{"formula": "a-SiO₂ (4.1 F/nm²)", "case": "etch step (*O)3SiF + HF(g) + NH3(g) → (*O)2SiF2 + *OH + NH3(g) (HF breaking the Si-O back bond, with NH3 as the proton's relay), Si site, starting coordination 1 F (1.56 Å) + 3 O (1.61, 1.62, 1.64 Å), rupture of the 1.64 Å bond, lateral cell area 1.45 nm²", "xc": "HSE06-D3(BJ)//r2SCAN+rVV10 with a ωB97M-V cluster correction", "remark": "not checked against measurements; one patch of a glass that a learned potential made; one site of one small amorphous model; the surface is metastable, as it has a lower form", "E(slab with both reactants co-adsorbed) − E(slab) − ΣE(isolated molecules) [eV]": -1.17, "overall reaction energy (isolated reactants to isolated products) [eV]": -1.19, "ΔE (separated reactants → adsorbed products) [eV]": -1.95, "desorption energy of the gas-phase product [eV]": 0.76}